Calculated properties

Calculations on *Mo(CH2CHCHCH2)3 → *Mo(CH2CHCHCH2)2(CH2CHCCH2) + *H on Mo(110) predosed with oxygen to 11.4 atoms nm⁻² (A = 1.75 nm²) with rev-vdW-DF2 (remark: this method missed its lab check on clean surfaces' barriers; the layer has a lower arrangement that the search missed; the barrier may be far too high, as the path may not begin at the reactant's lowest pose; the layer rearranges into a higher form than its reference, and a lower one may exist; any barrier to entering the layer is left out) yield an Ea,app (from the gas-phase reactant) of -0.64 eV. With RPBE//rev-vdW-DF2, we obtain for CH3CH2I(ads) → C2H5(ads) + I(ads) on acetylacetonate-covered Rh(111) (1.9 ligands/nm²) (1.57 nm² cell, acac: acetylacetonate) (remark: any barrier to entering the layer is left out) an Ea,app (from the gas-phase reactant) of 0.88 eV. Calculations on the reaction Ru(chd)(CO)3* → Ru(chd)(CO)2* + CO* on Ru(10-15) precovered with 5.9 CO per nm² (1.69 nm² cell, chd: 1,3-cyclohexadiene) with optB88-vdW//rev-vdW-DF2 (remark: the same calculation in rev-vdW-DF2 missed its lab check on clean surfaces' barriers; any barrier to entering the layer is left out) yield an Ea,app (from the gas-phase reactant) of -3.63 eV. Calculations on Ir(CH2CHCH2)(CO)3* dissociation into Ir(CH2CHCH2)(CO)2* and CO* on O-precovered Ir(211) (7.7 O/nm²) (A = 1.82 nm²) with optB88-vdW//rev-vdW-DF2 (remark: the same calculation in rev-vdW-DF2 missed its lab check on clean surfaces' barriers) yield an Ea,app (from the gas-phase reactant) of -2.09 eV.